According to r2SCAN+rVV10 shifted to the HSE06 gap, triclinic C<sub>18</sub>H<sub>15</sub>NO<sub>6</sub> (space group No. 2) has a direct absorption edge (α = 1 μm⁻¹) of 3.84 eV, a theoretical onset–gap separation (E<sub>onset</sub> − E<sub>gap</sub>) of 0.19 eV, a direct absorption edge (α = 10 μm⁻¹) of 4.53 eV, a direct optical absorption coefficient α at λ = 589 nm of 0.00 per μm and an ideal PCE at 0.5 μm absorber thickness (direct transitions only) of 0.3 %.
At the r2SCAN+rVV10 shifted to the HSE06 gap level, triclinic CsH<sub>2</sub>ICl<sub>8</sub> (space group No. 2) shows a direct absorption edge (α = 1 μm⁻¹) of 3.05 eV, a theoretical onset–gap separation (E<sub>onset</sub> − E<sub>gap</sub>) of 0.00 eV, a direct absorption edge (α = 10 μm⁻¹) of 3.13 eV, a direct optical absorption coefficient α at λ = 589 nm of 0.00 per μm and an ideal PCE at 0.5 μm absorber thickness (direct transitions only) of 4.0 %.
According to r2SCAN shifted to the HSE06 gap, Rb2TlSbO4 (space group I-4) has a direct absorption edge (α = 1 μm⁻¹) of 3.88 eV, a theoretical onset–gap separation (E<sub>onset</sub> − E<sub>gap</sub>) of 0.19 eV, a direct absorption edge (α = 10 μm⁻¹) of 3.90 eV, a direct optical absorption coefficient α at λ = 589 nm of 0.00 per μm and an ideal PCE at 0.5 μm absorber thickness (direct transitions only) of 0.1 %.
According to r2SCAN shifted to the HSE06 gap, monoclinic Rb3KTl2F6 (space group C2/m) has a direct absorption edge (α = 1 μm⁻¹) of 5.46 eV, a theoretical onset–gap separation (E<sub>onset</sub> − E<sub>gap</sub>) of 0.46 eV, a direct absorption edge (α = 10 μm⁻¹) of 5.53 eV, a direct optical absorption coefficient α at λ = 589 nm of 0.00 per μm and an ideal PCE at 0.5 μm absorber thickness (direct transitions only) of 0.0 %.
At the r2SCAN shifted to the HSE06 gap level, α-B<sub>2</sub>O<sub>3</sub> (space group No. 152) shows a direct absorption edge (α = 1 μm⁻¹) of 8.71 eV, a theoretical onset–gap separation (E<sub>onset</sub> − E<sub>gap</sub>) of 0.25 eV, a direct absorption edge (α = 10 μm⁻¹) of 8.72 eV, a direct optical absorption coefficient α at λ = 589 nm of 0.00 per μm and an ideal PCE at 0.5 μm absorber thickness (direct transitions only) of 0.0 %.
According to r2SCAN+U shifted to the HSE06 gap, hexagonal CoAgO<sub>2</sub> (space group No. 194) has a direct absorption edge (α = 1 μm⁻¹) of 3.52 eV, a theoretical onset–gap separation (E<sub>onset</sub> − E<sub>gap</sub>) of 0.78 eV, a direct absorption edge (α = 10 μm⁻¹) of 3.65 eV, a direct optical absorption coefficient α at λ = 589 nm of 0.00 per μm and an ideal PCE at 0.5 μm absorber thickness (direct transitions only) of 0.9 %.
According to r2SCAN shifted to the HSE06 gap, orthorhombic CsHSi<sub>2</sub>O<sub>5</sub> (space group No. 62) has a direct absorption edge (α = 1 μm⁻¹) of 7.38 eV, a theoretical onset–gap separation (E<sub>onset</sub> − E<sub>gap</sub>) of 0.78 eV, a direct absorption edge (α = 10 μm⁻¹) of 8.66 eV, a direct optical absorption coefficient α at λ = 589 nm of 0.00 per μm and an ideal PCE at 0.5 μm absorber thickness (direct transitions only) of 0.0 %.
According to r2SCAN+rVV10 shifted to the HSE06 gap, triclinic C<sub>14</sub>H<sub>19</sub>NO<sub>4</sub> (space group No. 2) has a direct absorption edge (α = 1 μm⁻¹) of 4.66 eV, a theoretical onset–gap separation (E<sub>onset</sub> − E<sub>gap</sub>) of 0.05 eV, a direct absorption edge (α = 10 μm⁻¹) of 4.67 eV, a direct optical absorption coefficient α at λ = 589 nm of 0.00 per μm and an ideal PCE at 0.5 μm absorber thickness (direct transitions only) of 0.0 %.
According to r2SCAN+rVV10 shifted to the HSE06 gap, rhombohedral MgRb<sub>4</sub>Cl<sub>6</sub> (space group No. 167) has a direct absorption edge (α = 1 μm⁻¹) of 6.29 eV, a theoretical onset–gap separation (E<sub>onset</sub> − E<sub>gap</sub>) of 0.05 eV, a direct absorption edge (α = 10 μm⁻¹) of 7.17 eV, a direct optical absorption coefficient α at λ = 589 nm of 0.00 per μm and an ideal PCE at 0.5 μm absorber thickness (direct transitions only) of 0.0 %.
According to r2SCAN shifted to the HSE06 gap with spin–orbit coupling, SrAg2PbCl6 (space group R-3) has a direct absorption edge (α = 1 μm⁻¹) of 4.08 eV, a theoretical onset–gap separation (E<sub>onset</sub> − E<sub>gap</sub>) of 0.11 eV, a direct absorption edge (α = 10 μm⁻¹) of 4.11 eV, a direct optical absorption coefficient α at λ = 589 nm of 0.00 per μm and an ideal PCE at 0.5 μm absorber thickness (direct transitions only) of 0.0 %.
At the r2SCAN+rVV10 shifted to the HSE06 gap level, rhombohedral CH<sub>3</sub>O<sub>3</sub>PPb (space group No. 148) shows a direct absorption edge (α = 1 μm⁻¹) of 5.65 eV, a theoretical onset–gap separation (E<sub>onset</sub> − E<sub>gap</sub>) of 0.35 eV, a direct absorption edge (α = 10 μm⁻¹) of 6.04 eV, a direct optical absorption coefficient α at λ = 589 nm of 0.00 per μm and an ideal PCE at 0.5 μm absorber thickness (direct transitions only) of 0.0 %.
At the r2SCAN+rVV10 shifted to the HSE06 gap level, monoclinic C<sub>16</sub>H<sub>19</sub>BrFeO<sub>3</sub> (space group No. 4) shows a direct absorption edge (α = 1 μm⁻¹) of 4.99 eV, a theoretical onset–gap separation (E<sub>onset</sub> − E<sub>gap</sub>) of 0.02 eV, a direct absorption edge (α = 10 μm⁻¹) of 6.39 eV, a direct optical absorption coefficient α at λ = 589 nm of 0.00 per μm and an ideal PCE at 0.5 μm absorber thickness (direct transitions only) of 0.0 %.
At the r2SCAN+rVV10 shifted to the HSE06 gap level, monoclinic C<sub>15</sub>H<sub>16</sub>N<sub>2</sub>O (space group No. 9) shows a direct absorption edge (α = 1 μm⁻¹) of 4.03 eV, a theoretical onset–gap separation (E<sub>onset</sub> − E<sub>gap</sub>) of 0.01 eV, a direct absorption edge (α = 10 μm⁻¹) of 4.36 eV, a direct optical absorption coefficient α at λ = 589 nm of 0.00 per μm and an ideal PCE at 0.5 μm absorber thickness (direct transitions only) of 0.0 %.
According to r2SCAN+rVV10 shifted to the HSE06 gap, orthorhombic C<sub>5</sub>H<sub>3</sub>Br<sub>2</sub>N (space group No. 62) has a direct absorption edge (α = 1 μm⁻¹) of 4.64 eV, a theoretical onset–gap separation (E<sub>onset</sub> − E<sub>gap</sub>) of 0.11 eV, a direct absorption edge (α = 10 μm⁻¹) of 4.69 eV, a direct optical absorption coefficient α at λ = 589 nm of 0.00 per μm and an ideal PCE at 0.5 μm absorber thickness (direct transitions only) of 0.0 %.
At the r2SCAN+rVV10 shifted to the HSE06 gap level, triclinic C<sub>10</sub>H<sub>5</sub>Cl<sub>2</sub>NO<sub>2</sub> (space group No. 2) shows a direct absorption edge (α = 1 μm⁻¹) of 3.77 eV, a theoretical onset–gap separation (E<sub>onset</sub> − E<sub>gap</sub>) of 0.07 eV, a direct absorption edge (α = 10 μm⁻¹) of 3.83 eV, a direct optical absorption coefficient α at λ = 589 nm of 0.00 per μm and an ideal PCE at 0.5 μm absorber thickness (direct transitions only) of 0.4 %.
According to r2SCAN shifted to the HSE06 gap, M′-type TaSmO<sub>4</sub> (remark: 4f levels left out) has a direct absorption edge (α = 1 μm⁻¹) of 6.05 eV, a theoretical onset–gap separation (E<sub>onset</sub> − E<sub>gap</sub>) of 0.42 eV, a direct absorption edge (α = 10 μm⁻¹) of 6.29 eV, a direct optical absorption coefficient α at λ = 589 nm of 0.00 per μm and an ideal PCE at 0.5 μm absorber thickness (direct transitions only) of 0.0 %.